NSSn (space group P21/c); r2SCAN and r2SCAN+rVV10 (remark: has imaginary modes); electronic permittivity 8.13; refractive index 2.85; birefringence 1.403; reflectance below the gap 0.231; electronic polarisability 12.6 Å³ per formula unit; highest polar longitudinal frequency 313 cm-1
zinc-blende gallium arsenide (space group F-43m); DFT (r2SCAN); electronic permittivity 11.6; ionic permittivity 1.96; refractive index 3.41; birefringence 0.000; reflectance below the gap 0.299; electronic polarisability 8.47 Å³ per formula unit; vs measured: electronic permittivity = 10.92, refractive index = 3.27 (at 12005 nm, 300 K)
vanadium(III) sulfate (space group C2/c); r2SCAN+U and HSE06; electronic permittivity 3.13; ionic permittivity 5.73; refractive index 1.77; birefringence 0.061; reflectance below the gap 0.077; electronic polarisability 19.8 Å³ per formula unit
GdB3O6 (space group C2/c); r2SCAN and HSE06; electronic permittivity 3.08; ionic permittivity 5.84; refractive index 1.76; birefringence 0.087; reflectance below the gap 0.075; electronic polarisability 9.58 Å³ per formula unit
CaF5Pt (space group C2/c); r2SCAN and HSE06; electronic permittivity 2.72; ionic permittivity 3.22; refractive index 1.65; birefringence 0.341; reflectance below the gap 0.060; electronic polarisability 9.68 Å³ per formula unit
CaF5W (space group C2/c); hybrid DFT (HSE06); electronic permittivity 2.22; refractive index 1.49; birefringence 0.025; reflectance below the gap 0.039; electronic polarisability 7.70 Å³ per formula unit
Ga2O8SbTa (space group Cmmm); hybrid DFT (HSE06); electronic permittivity 4.17; refractive index 2.04; birefringence 0.206; reflectance below the gap 0.117; electronic polarisability 15.9 Å³ per formula unit
BaNpO8P2 (space group C2/c); r2SCAN and HSE06; electronic permittivity 3.23; ionic permittivity 10.2; refractive index 1.80; birefringence 0.124; reflectance below the gap 0.081; electronic polarisability 16.1 Å³ per formula unit
Ag2F6Ru (space group C2/m); r2SCAN and HSE06 (remark: has imaginary modes); electronic permittivity 3.03; ionic permittivity 3.33; refractive index 1.74; birefringence 0.022; reflectance below the gap 0.073; electronic polarisability 12.8 Å³ per formula unit
Ag4Bi2O5 (space group Pnna); DFT (r2SCAN); electronic permittivity 6.41; ionic permittivity 8.69; refractive index 2.53; birefringence 0.091; reflectance below the gap 0.188; electronic polarisability 27.9 Å³ per formula unit
As4Ga2Sr3 (space group C2/c); hybrid DFT (HSE06); electronic permittivity 8.89; refractive index 2.98; birefringence 0.207; reflectance below the gap 0.248; electronic polarisability 41.5 Å³ per formula unit
Al4MgO7 (space group C2/c); DFT (r2SCAN); electronic permittivity 2.69; refractive index 1.64; birefringence 0.026; reflectance below the gap 0.059; electronic polarisability 11.6 Å³ per formula unit; highest polar longitudinal frequency 995 cm-1; vs measured: Al4MgO7 (spinel, Fd-3m): refractive index = 1.724 (at 589 nm, synthetic, alumina-rich)
N2OSr3Zn (space group P4/mmm); DFT (r2SCAN); electronic permittivity 4.99; ionic permittivity 12.4; refractive index 2.23; birefringence 0.286; reflectance below the gap 0.145; electronic polarisability 17.5 Å³ per formula unit
C10H8Cl2MnN2 (space group Pban); hybrid DFT (HSE06); electronic permittivity 3.09; refractive index 1.76; birefringence 0.329; reflectance below the gap 0.075; electronic polarisability 24.5 Å³ per formula unit
corundum-type Co4Nb2O9; hybrid DFT (HSE06); electronic permittivity 4.83; refractive index 2.20; birefringence 0.089; reflectance below the gap 0.140; electronic polarisability 21.9 Å³ per formula unit
Mg2Nb2O7 (space group P-1); hybrid DFT (HSE06); electronic permittivity 3.57; refractive index 1.89; birefringence 0.112; reflectance below the gap 0.095; electronic polarisability 15.4 Å³ per formula unit